non-crystalline In–Ga–Zn oxide with [In]:[Ga]:[Zn] = 1:2:1, metal with the most spin at an O vacancy holding one H (charge 0; with one electron trapped on metals)
functional: DFT (r2SCAN)
remark: not checked against measurements; a learned potential made the glass; this method's Ga and In couplings were 30 to 70% too small in two measured radicals; the isotropic part lacks core polarization; such forms are almost never the stable ones; some sites may ionize in a larger cell
isotropic hyperfine coupling constant of ¹¹⁵In, mean over 10 sites where the atom is In: 4690 MHz
Fermi-contact term of the ¹¹⁵In hyperfine interaction (lowest value among 10 sites where that atom is In): 2163 MHz
A_iso(¹¹⁵In) (max. of 10 sites where that metal is In): 8107 MHz
1σ spread of ¹¹⁵In A_iso over 10 sites where that metal is In: 2224 MHz

zinc blende SiGe [F4̄3m, No. 216], Co dopant on a Si site, an ordered alloy, charge -1, spin 1, about Cs symmetry, nucleus: Si with 4 Ge at 2.41 to 2.42 Å, 3.9 Å from the atom with the most spin, mean of 2 alike
functional: r2SCAN on HSE06 geometries
spin density integrated over the atom's Voronoi cell: -0.005 electrons

amorphous ternary oxide containing indium and zinc in a mole ratio of 1 to 5, Zn atom (bonded to 3 O and 1 H; to 4 O without the defect; 1.67 Å from the defect) at an O vacancy holding two H (charge 0; as two H on metals; the missing O was bonded to 4 Zn; nearest metals Zn at 1.9 Å, Zn at 1.9 Å, Zn at 2.3 Å, Zn at 2.4 Å and Zn at 3.1 Å)
functional: DFT (r2SCAN)
remark: not checked against measurements; a learned potential made the glass; with the core hole its sign may differ
initial-state Zn 1s core-level binding energy shift relative to the Zn average in the defect-free film: 0.83 eV
initial-state Zn 1s core-level binding energy shift relative to the same atom in the defect-free structure: 0.82 eV

SnSSe(Se-Sn-S)/ZrSe₂ on sliding AbC AcB → AbC BaC, SnSSe on top and its atoms listed from the bottom, sites lettered from the bottom, anions in capitals, strained to a common lattice
functional: DFT (LDA)
remark: not checked against measurements
unit-cell parameter: 3.702 Å

SiH2(NEt2)2 adsorbed on hydroxylated bixbyite In2O3(111), with 3.4 bridging OH per nm², coverage 0.56 per nm², intact
functional: r2SCAN+rVV10
remark: not checked against measurements; at best metastable, as a reacted form is lower in r2SCAN+rVV10; a bond of the surface opens
energy of adsorption, negative when adsorption is favorable: -1.71 eV

one adsorbed Al atom at a B-type step (triangular microfacet) of Al(111) with an alternating Al–Mg step edge
functional: r2SCAN+rVV10
remark: the added element's arrangement is assumed
closest Al contact distance at the base of the step: 2.63 Å
absolute value of the Hirshfeld magnetic moment at the step's foot: 0.00 Bohr magnetons

non-crystalline In–Ga–Zn oxide with [In]:[Ga]:[Zn] = 3:1:2, O atom (bonded to 1 In, 1 Ga and 2 Zn; 3.31 Å from the defect) at an O vacancy holding two H (charge +2; as one H on metal and a hydroxyl; the missing O was bonded to 1 In and 2 Zn; nearest metals Zn at 1.9 Å, Zn at 2.0 Å, In at 2.1 Å, In at 3.3 Å and Ga at 3.4 Å)
functional: DFT (r2SCAN)
remark: such values missed their lab check; a learned potential made the glass
¹⁷O quadrupole coupling constant (C_Q): 1.67 MHz
EFG asymmetry parameter η: 0.23

aminated monoclinic HfO2(001), with 3.8 bridging NH2 and 3.8 bridging OH per nm², surface Hf atom (bonded to 6 O, and to O of the adsorbate; 1.6 Å below the adsorbate-free surface's top heavy atom) beside reacted atomic O (turned into H2NO (with NH2 from the slab, on Hf)), coverage 0.95 per nm²
functional: r2SCAN+rVV10
remark: the surface is metastable, as it has a lower form; other products may be lower
min. Hf-O bond distance: 2.03 Å
maximum bond distance r_max(Hf–O): 2.24 Å
Hf–O bond length to the adsorbate: 2.15 Å

OH-terminated α-cristobalite SiO₂(101) with 4.9 single Si-OH groups per nm², gain peak (mostly the O-C stretch of CH3 bonded to O) in the infrared difference spectrum (after less before, reacting groups only, field normal to the surface, 20 cm-1 line width) of the step O-Hf(OMe)3* + H2O → O-Hf(OH)(OMe)2* + MeOH (earlier: Hf(OMe)4 monomer binds at O-H and loses OMe as MeOH), 1.6 nm² cell
functional: r2SCAN+rVV10
remark: such values missed their lab check in r2SCAN+rVV10; the product may have lower forms
harm. freq.: 1217 1/cm

a-InGaZnO₄ surface at a coverage of 6.9 OH/nm², band of the rock of CH3 bonded to Ga (the higher in wavenumber of 2 such; 2 modes per cell) at the reacting site before the step O-GaMe2* + H2O → O-GaMe(OH)* + CH4 (earlier: GaMe3 binds at O-H and loses Me as CH4), 1.2 nm² cell
functional: DFT-PBEsol
remark: such values missed their lab check in r2SCAN+rVV10; one small patch, and a learned potential made the glass; noisy force constants
harmonic freq. (intensity-weighted avg.): 732 1/cm

non-crystalline In–Ga–Zn oxide with [In]:[Ga]:[Zn] = 2:1:1, In atom (neighbours O at 2.14, 2.16, 2.16, 2.18 and 2.20 Å; H at 1.92 Å; nearest metal Zn at 2.86 Å; 1.92 Å from the defect) at an O vacancy holding one H (charge +1; as H on metal; the missing O was bonded to 3 In and 1 Zn; nearest metals In at 2.0 Å, Zn at 2.0 Å, In at 2.3 Å, In at 2.4 Å and Ga at 3.2 Å)
functional: HSE06 ΔSCF on r2SCAN geometries
remark: not checked against measurements; a learned potential made the glass; without the cell's charged background, about 0.2 eV higher per unit of positive charge
In 3d core-level binding energy shift relative to the In average in the defect-free film: -0.27 eV

one Ne atom on free-standing graphene with a divacancy whose 4 rim atoms are replaced by N
functional: transition-state theory on RPBE-D3(0) on r2SCAN+rVV10 geometries
remark: not checked against measurements; rough, by a factor of ten or more; no tunnelling
log10 k (through-sheet barrier-crossing rate k in s⁻¹ per opening, from gas at 1 bar, 25 °C): -49.7
log10 k (through-sheet barrier-crossing rate k in s⁻¹ per opening, from gas at 1 bar, 400 °C): -18.7